{"formula": "the reaction H2* → 2 H* on Ru(0001) precovered with 2.5 chd per nm²", "case": "1.59 nm² cell, chd: 1,3-cyclohexadiene", "xc": "rev-vdW-DF2", "remark": "this method missed its lab check on clean surfaces' barriers; an adsorbed state may be short-lived", "activation barrier from the adsorbed reactant [eV]": 0.00}
{"formula": "gas-phase reaction ZnCl(NHtBu) → ZnCl + NHtBu", "xc": "a collision-limit estimate on ωB97M(2)//PBE0-D3(BJ)", "remark": "not checked against measurements", "log10 of an upper bound on the high-pressure rate constant in s⁻¹ (200 °C)": -17.6, "log10 of an upper bound on the high-pressure rate constant in s⁻¹ (300 °C)": -11.3, "log10 of an upper bound on the high-pressure rate constant in s⁻¹ (400 °C)": -6.9}
{"formula": "WOI2 adsorbed on Si-terminated t-WSi2(112)", "xc": "RPBE//rev-vdW-DF2", "remark": "the same calculation in rev-vdW-DF2 missed its lab check on binding energies; the surface itself rearranges; some starts fell apart, so it may be short-lived", "harmonic free energy of adsorption at 10 Pa (200 °C) [eV]": -1.45, "harmonic free energy of adsorption at 10 Pa (300 °C) [eV]": -1.14, "harmonic free energy of adsorption at 10 Pa (400 °C) [eV]": -0.82}
{"formula": "Co", "sg": "Fm-3m", "case": "free-standing 1.8 nm thick (111) film, 9 atomic layers", "xc": "r2SCAN on rescaled PBEsol geometries", "remark": "a lower magnetic state may have been missed", "density of states at the Fermi level [states/(eV atom)]": 0.655}
{"formula": "CH3C(C)O(ads) → CH3CC(ads) + O(ads) on Si-terminated RhSi(011) (MnP type, axes b < a < c)", "xc": "harmonic transition-state theory on rev-vdW-DF2", "remark": "this method missed its lab check on barriers", "log10 of the forward rate constant in s⁻¹ (200 °C)": -2.3, "log10 of the forward rate constant in s⁻¹ (300 °C)": 0.6, "log10 of the forward rate constant in s⁻¹ (400 °C)": 2.6, "log10 of the backward rate constant in s⁻¹ (300 °C, per site at unit coverages)": 6.1}
{"formula": "substrate-free Hf0.5Zr0.5O2 film with a thickness of 4 cation layers, cut parallel to the (011) plane of the polar Pca21 crystal", "case": "polar axis c, Hf and Zr in alternate planes, 1×2 cell, with 1 × (O²⁻ added on the positive face and O²⁻ taken off on the negative face) per 75 Å² cell, faces named by its polarization as cut", "xc": "r2SCAN on r2SCAN+rVV10 geometries", "remark": "not checked against measurements", "energy of the crystal that it was cut from relative to the bulk monoclinic (P21/c) phase [meV per cation]": 54.6}
{"formula": "SiO2 on (001) silicon (model 4)", "case": "O atom (bonded to 2 Si at 1.63 to 1.64 Å with an angle of 138°; 3.4 Å from the defect's centre; 0.1 Å into the Si from the interface) at a Si dangling bond (backed by three Si, a centre of the Pb family) (charge -1; 1.1 Å into the Si from the interface) in a stack", "xc": "PBEsol ΔSCF on HSE06 geometries", "remark": "atoms' shifts narrowly missed their lab check; one small model of the interface", "core-level O 1s binding-energy shift (relative to the same atom without the defect) [eV]": -0.69, "initial-state part of the O 1s shift (relative to the same atom without the defect) [eV]": -0.58, "final-state (screening) part of the O 1s shift (relative to the same atom without the defect) [eV]": -0.11}
{"formula": "the reaction CH3CCH* → CH2CCH* + H* on Si-terminated TaSi2(10-12)", "xc": "harmonic transition-state theory on RPBE//rev-vdW-DF2", "log10 of the forward rate constant in s⁻¹ (200 °C)": 4.1, "log10 of the forward rate constant in s⁻¹ (300 °C)": 5.5, "log10 of the forward rate constant in s⁻¹ (400 °C)": 6.6, "log10 of the reaction probability per collision from the gas (300 °C)": 0.0}
{"formula": "HCl + Zr(OH)3(OSi(OH)3) → Si(OH)4 + ZrCl(OH)3 (in water)", "case": "undissociated molecules at 1 mol/L in pure water, no explicit solvent", "xc": "ωB97M-V/C-PCM//B3LYP-D4", "remark": "checked against only a few measurements", "Gibbs energy of reaction at 25 °C [kJ/mol]": -26.6}
{"formula": "gas-phase dissociative ionization e⁻ + AlH3(py) → AlH2(py)⁺ + H + 2 e⁻", "case": "py: pyridine", "xc": "ωB97M-V//ωB97X-D3(BJ)", "remark": "not checked against measurements", "thermochemical threshold energy at 0 K [eV]": 8.58}
{"formula": "regular Zn-O bond near the a-Al2O3/a-InGaZn4O7 interface", "case": "0.1 Å into the amorphous InGaZn4O7 from interface 2, total charge 0, reaction: Zn-O + H2 → Zn-H + H-O", "xc": "RPBE", "remark": "one path at one site in one model; not checked against measurements", "forward barrier [eV]": 0.92, "reverse barrier [eV]": 0.93, "reaction energy (final less initial state) [eV]": -0.01}
{"formula": "amorphous Al2O3 film surface with an areal OH density of 7.2/nm²", "case": "reaction MoF6 → MoF5* + F* at a full inhibitor layer of butylphosphonic acid (bound by BuPO3H2 + OH* → PC4H10O3* + H2O; 5.4 per nm²), 1.11 nm² cell, gas at 10 Pa", "xc": "transition-state theory on rev-vdW-DF2//r2SCAN+rVV10", "remark": "not checked against measurements; from a constrained structure, not a true saddle; one patch of a glass that a learned potential made; the reference layer relaxed to a lower form; the slab has a lower form; with estimated vibrations", "log10 of the rate constant of the reaction from the adsorbed state in s⁻¹ (400 °C)": -34.8}
{"formula": "loss of one H atom from adsorbed CH3CCH to the surface, forming CH3CC* and H*, on Si-terminated CoSi2(111)", "xc": "harmonic transition-state theory on r2SCAN+rVV10//rev-vdW-DF2", "remark": "the same calculation in rev-vdW-DF2 missed its lab check on barriers; a much lower path may exist", "log10 of the forward rate constant in s⁻¹ (200 °C)": -3.3, "log10 of the forward rate constant in s⁻¹ (300 °C)": -0.3, "log10 of the forward rate constant in s⁻¹ (400 °C)": 1.7, "log10 of the backward rate constant in s⁻¹ (300 °C, per site at unit coverages)": 5.0, "log10 of the reaction probability per collision from the gas (300 °C)": 0.0}
{"formula": "pristine Cu(111)", "case": "reaction [CH3O3S]* + HfCp(NMe2)3 → NMe2* + [CH3O3S]Hf(C5H5)(NMe2)2* (HfCp(NMe2)3 = (cyclopentadienyl)tris(dimethylamido)hafnium) at a full inhibitor layer of methanesulfonic acid (bound by MeSO3H → CH3SO3* + ½ H2; 5.4 per nm²), less one molecule per cell,, 1.48 nm² cell, gas at 10 Pa", "xc": "transition-state theory on rev-vdW-DF2//r2SCAN+rVV10", "remark": "not checked against measurements; an unconfirmed saddle; the product can fall back, so it assumes a further step that takes 1 s; the reference layer relaxed to a lower form; with estimated vibrations", "log10 of the net rate per site in s⁻¹, ignoring competing reactions (150 °C)": -14.6, "log10 of the net rate per site in s⁻¹, ignoring competing reactions (250 °C)": -12.5, "log10 of the net rate per site in s⁻¹, ignoring competing reactions (350 °C)": -12.5}
{"formula": "Ga1 P1", "sg": "F-43m, #216", "case": "Cd substituting for Ga at the (110) antiphase boundary, after sliding sideways from the ideal structure, charge -1", "xc": "r2SCAN (VASP)", "Bader charge of Cd (on the site nearest the fault plane) [e]": 0.4, "shortest Cd-Ga distance (on the site nearest the fault plane) [Å]": 2.473, "displacement of Cd off its site (on the site nearest the fault plane) [Å]": 0.03, "Bader charge of Cd (far from the fault) [e]": 0.6, "shortest Cd-P distance (far from the fault) [Å]": 2.493, "displacement of Cd off its site (far from the fault) [Å]": 0.00}
{"formula": "β-Si3N4", "sg": "P63/m", "case": "C on Si's site, charge -2, C relaxed off the site, no free-carrier scattering, 1e20 defects/cm³, averaged over directions", "xc": "PBEsol (partly with r2SCAN force constants) + T-matrix and Boltzmann transport", "remark": "the same calculation in r2SCAN missed its lab check on dopants that give free carriers; the defect's scattering is probably a little low; this method makes the pure crystal's conductivity far too high", "lattice thermal conductivity at 300 K (free paths limited by boundaries to 20 nm) [W/(m K)]": 16.9, "lattice thermal conductivity at 300 K (free paths limited by boundaries to 100 nm) [W/(m K)]": 33.3, "lattice thermal conductivity at 300 K (free paths limited by boundaries to 1000 nm) [W/(m K)]": 61.7}
{"formula": "gaseous B(OMe)3", "case": "name: trimethoxyborane", "xc": "ωB97M-V//ωB97X-D3(BJ)", "change in the cation's energy on relaxing from the neutral's geometry [eV]": -0.37}
{"formula": "gas-phase dissociative electron attachment e⁻ + MgH(OEt) → Mg(OEt)⁻ + H", "xc": "CCSD(T)//ωB97X-D3(BJ)", "remark": "not checked against measurements", "thermochemical threshold energy at 0 K [eV]": 1.73}
{"formula": "amorphous HfO2 film surface with an areal OH density of 6.7/nm²", "case": "reaction O-H* + Hf(NEtMe)4 → O-Hf(NEtMe)3* + HNEtMe (Hf(NEtMe)4 = tetrakis(ethylmethylamido)hafnium) at a full inhibitor layer of (dimethylamino)trimethylsilane (bound by SiMe3(NMe2) + H* → SiC3H9* + C2H7N; 2.5 per nm²), 1.19 nm² cell", "xc": "r2SCAN+rVV10", "remark": "not checked against measurements; a surface atom is drawn up, over an unknown barrier; one patch of a glass that a learned potential made", "reaction energy (from the separated reactants to the adsorbed products) [eV]": -0.32}
{"formula": "gas-phase dissociative ionization e⁻ + PCl2(OEt) → PCl2⁺ + OEt + 2 e⁻", "xc": "CCSD(T)//ωB97X-D3(BJ)", "remark": "not checked against measurements; a structure keeps a stray imaginary mode", "thermochemical threshold energy at 0 K [eV]": 12.40}
{"formula": "amorphous In-Ga-Zn oxide (In:Ga:Zn = 3:1:2)", "case": "In atom (bonded to 6 O; 3.42 Å from the defect) at an O vacancy (charge +2; the missing O was bonded to 3 In and 1 Zn; nearest metals Zn at 1.9 Å, In at 2.3 Å, In at 2.4 Å, In at 2.6 Å and In at 3.4 Å)", "xc": "r²SCAN", "remark": "such values missed their lab check, which had only other elements; a learned potential made the glass; includes a lasting rearrangement of the glass", "quadrupole coupling C_Q of ¹¹⁵In [MHz]": 238, "field-gradient asymmetry η": 0.28}
{"formula": "gaseous W(C16H20)(Me)2 (C16H20 has SMILES CC(C)(c1ccc[cH-]1)C(C)(C)c1ccc[cH-]1)", "case": "from the crystal with space group P21/c, 4 formula units per primitive cell", "xc": "rev-vdW-DF2", "dipole moment [D]": 2.90, "mean W-C bond length [Å]": 2.295}
{"formula": "diamond-cubic Ge", "sg": "Fd-3m", "case": "vacancy of Ge next to interstitial O, at the measured lattice, charge -1, spin 1/2, about Cs symmetry, nucleus: Ge with 4 Ge at 2.47 to 2.55 Å, 2.55 Å from the atom with the most spin", "xc": "HSE06", "remark": "probably depends on the cell's size; sensitive to the k-mesh; the isotropic part lacks core polarization", "principal ⁷³Ge hyperfine value (smallest in size) [MHz]": -31.5, "principal ⁷³Ge hyperfine value (middle in size) [MHz]": -32.6, "principal ⁷³Ge hyperfine value (largest in size) [MHz]": -38.0}
{"formula": "Al1 Ir1", "sg": "Pm-3m, #221", "case": "Ir_i center", "xc": "PBEsol + dilute-defect thermodynamics", "remark": "not checked against measurements; a host atom left its site as it relaxed; may not be converged with the cell's size; defects are too plentiful for the dilute model", "effective formation energy at low temperature (stoichiometric crystal) [eV]": 8.20}